MgC2 (P42/mnm), +3% biaxial strain in the (100) plane / PET-OMat-S (machine-learned potential) / volume 13 Å³/atom
tetragonal CaCuFeGe2 (I-4m2), -1.2% equibiaxial strain in (001) / SevenNet-l3i5 (machine-learned potential) (remark: not the ground state) / energy relative to the unstrained cell 1.611 meV/atom / mean in-plane stress, positive in tension -1.261 GPa
monoclinic CuGeSiP3 (Cm), -2.25% (100) biaxial strain, out-of-plane dimension fixed / HSE06 / computed band gap 0.0 eV
tetragonal La2Ru3CoZn4 (P-4m2) / optB88-vdW (remark: doubtful) / spin polarisation near the Fermi level -34.14 %